Simulation summary

compound & symmetry & method & density of states within about 0.2 eV of the Fermi level [states/eV per atom] \\
\hline
La2Al2Se & R-3m & N12 & 0.526 \\